First-principles data

gaseous Sn(SiCl3)Cl3 (name: trichloro(trichlorosilyl)tin) was studied in binary-encounter-Bethe (BEB) theory on G0W0 levels//ωB97X-D3(BJ) (remark: not checked against measurements), where its σ_ion (total, electron impact, 100 eV) equals 24.5 Å², its σ_ion (total, electron impact, 200 eV) equals 18.7 Å², its σ_ion (total, electron impact, 500 eV) equals 10.6 Å² and its σ_ion (total, electron impact, 1000 eV) equals 6.30 Å².
Within binary-encounter-Bethe (BEB) theory on G0W0 levels//ωB97X-D3(BJ), gaseous SiMe3(iBu) (name: isobutyltrimethylsilane) (remark: not checked against measurements) is found to have a σ_ion (total, electron impact, 100 eV) of 24.2 Å², a σ_ion (total, electron impact, 200 eV) of 18.8 Å², a σ_ion (total, electron impact, 500 eV) of 10.8 Å² and a σ_ion (total, electron impact, 1000 eV) of 6.49 Å².